r2SCAN+rVV10 gives GaB2N3 [Fmm2] a formation energy from the elements of -0.9 eV per atom.
PBEsol predicts that MoTeO$_4$ [Cmmm, orthorhombic] has a formation energy from the elements of -1.3 eV per atom.
MACE-MPA-0 (machine-learned potential) predicts that ordered Sb$_2$As$_3$Ga$_{0.5}$Al$_{0.5}$ [P3m1, trigonal] has a formation energy from the elements of 0.0 eV per atom.
LDA predicts that Pb2ZrSnO6 [P4mm] (remark: doubtful: it includes the strain energy of another functional's geometry) has a formation energy from the elements of -2.1 eV per atom.
PBE gives TiMo [R-3m, rhombohedral] (remark: doubtful: it includes the strain energy of another functional's geometry) a formation energy from the elements of 0.2 eV per atom.
r2SCAN predicts that ordered Sn$_{0.25}$Si$_{0.75}$ [R3m, rhombohedral] has a formation energy from the elements of 0.1 eV per atom.
PBE predicts that VCo$_2$PdSi$_2$ [P2$_1$/m, monoclinic] has a formation energy from the elements of -0.5 eV per atom.
PBEsol predicts that BVCSn [P3m1, trigonal] (remark: doubtful: it includes the strain energy of another functional's geometry) has a formation energy from the elements of 0.2 eV per atom.
SCAN gives FeCo$_3$ [Cmmm, orthorhombic] a formation energy from the elements of -0.1 eV per atom.
AM05 predicts that In$_3$P$_2$As [Cm, monoclinic] (remark: doubtful: it includes the strain energy of another functional's geometry) has a formation energy from the elements of -0.2 eV per atom.
optB88-vdW predicts that HfVAsP [Imm2] (remark: doubtful: it includes the strain energy of another functional's geometry) has a formation energy from the elements of -0.7 eV per atom.
r2SCAN+rVV10 predicts that HfTa$_2$S$_5$Se [P3m1, trigonal] (remark: doubtful: it includes the strain energy of another functional's geometry) has a formation energy from the elements of -1.4 eV per atom.
PET-OMat-S (machine-learned potential) gives Mg$_2$MoB$_6$ [P6/mmm, hexagonal] a formation energy from the elements of -0.2 eV per atom.
PET-OMAD-S (machine-learned potential) gives K2CuBiI6 [Fm-3m] a formation energy from the elements of -0.9 eV per atom.
PBE predicts that TiTaN2 [I41/amd] has a formation energy from the elements of -1.3 eV per atom.
PBEsol gives TiVGe2Si2 [F222] a formation energy from the elements of -0.5 eV per atom.
r2SCAN gives MgZnO2 [P4mm] a formation energy from the elements of -2.3 eV per atom.
PBEsol gives Ru3Ir [Pmm2] a formation energy from the elements of 0.0 eV per atom.
AM05 predicts that Zr$_3$N [P6$_3$22, hexagonal] (remark: doubtful: it includes the strain energy of another functional's geometry) has a formation energy from the elements of -1.0 eV per atom.
r2SCAN+rVV10 gives AlB7As8 [Imm2] (remark: doubtful: it includes the strain energy of another functional's geometry) a formation energy from the elements of 0.4 eV per atom.
PET-OMat-S (machine-learned potential) gives In6GaPAs6 [R3m] a formation energy from the elements of -0.2 eV per atom.
r2SCAN predicts that Cd2TiSiO6 [Fm-3m] has a formation energy from the elements of -2.3 eV per atom.
PET-OMat-S+D3(BJ) (machine-learned potential) predicts that GaB5N3P3 [Amm2] has a formation energy from the elements of -0.1 eV per atom.
PBEsol gives ordered K$_{0.5}$Li$_{0.5}$Ta$_{0.5}$Nb$_{0.5}$O$_3$ [R3, rhombohedral] a formation energy from the elements of -2.7 eV per atom.